First-principles data

Np<sub>4</sub>Ru<sub>7</sub>Sb<sub>6</sub> (Im-3m) | r²SCAN | smallest cell that fits diamond(001) within 2%: 95 Å²
Ge<sub>2</sub>In<sub>2</sub>O<sub>7</sub> (Fd-3m) | HSE06 with spin-orbit coupling | calculated band gap: 3.09 eV; vs experiment: Ge2In2O7 (C2/m): band gap = 4.43 eV
Co<sub>3</sub>Cd on amorphous ZrO<sub>2</sub> | r2SCAN with HSE06 band edges (remark: a learned potential made the glass; doubtful) | hole barrier: 3.88 eV
F-43m GaSb(110) on C2/m CuNbO3(110) | r2SCAN+rVV10 | work of separation: 0.728 J/m² | shortest distance across: 1.92 Å | interface dipole: -0.684 eV
palmierite-type Ba<sub>3</sub>Nb<sub>2</sub>O<sub>8</sub> | r²SCAN | shear modulus: 28 GPa | Young's modulus: 73 GPa
film of P-4m2 InGaAs<sub>2</sub> (001) [zincblende (100)] on I-42d ZnSiAs<sub>2</sub> (101) | r2SCAN+rVV10 with HSE06 band edges | valence offset (film less substrate): 0.133 eV | conduction offset (film less substrate): -1.00 eV
P6<sub>3</sub>/mmc MoTe<sub>2</sub> (0001) with a F-43m BN (110) overlayer | r2SCAN+rVV10 | work of separation: 0.329 J/m² | shortest distance across: 3.46 Å | interface dipole: -0.0610 eV
Pm-3m LaSn3(110) on P4mm BaTiO3(110) | r2SCAN+rVV10 | shortest distance across: 2.33 Å | interface dipole: -0.322 eV
C2/m Sb<sub>2</sub>AsS<sub>2</sub> (20-1) with a F-43m LiZnP (110) overlayer | r2SCAN+rVV10 | work of separation: 0.531 J/m² | shortest distance across: 2.64 Å | interface dipole: -0.114 eV
film of P6<sub>3</sub>/mmc WSe<sub>2</sub> (0001) on Fm-3m HgF<sub>2</sub> (111) | r2SCAN+rVV10 with HSE06 band edges | valence offset (film less substrate): 2.13 eV | conduction offset (film less substrate): 1.06 eV
film of I-42d AgAlTe<sub>2</sub> (110) on P4/nmm LaCuOS (101) | r2SCAN+rVV10 with HSE06 band edges | valence offset (film less substrate): 0.558 eV | conduction offset (film less substrate): -0.336 eV
InGaP (In fraction 0.3125)/AlGaP (Al fraction 0.375), (110) orientation, at the in-plane lattice constant of In<sub>0.3125</sub>Ga<sub>0.6875</sub>P | HSE06 with spin–orbit coupling | electron barrier from the first layer into the second: -0.209 eV | hole barrier from the first layer into the second: 0.141 eV | calculated first layer's gap: 2.15 eV | calculated second layer's gap: 2.08 eV
P6<sub>3</sub>/mmc YSF (0001) with a Pm-3m MgAu (111) overlayer | r2SCAN+rVV10 | shortest distance across: 1.93 Å | interface dipole: -0.604 eV
R-3m CuRhO<sub>2</sub> (01-12) with a Cmcm ZrSi (010) overlayer | r2SCAN+rVV10 | shortest distance across: 1.73 Å | interface dipole: -0.153 eV
TaZr on amorphous HfSiO<sub>4</sub> | r2SCAN with HSE06 band edges (remark: a learned potential made the glass; doubtful) | hole barrier: 4.79 eV
film of Pa-3 PtAs<sub>2</sub> (100) on Pm-3m SrTiO<sub>3</sub> (100) | r2SCAN+rVV10 with HSE06 band edges | valence offset (film less substrate): 2.65 eV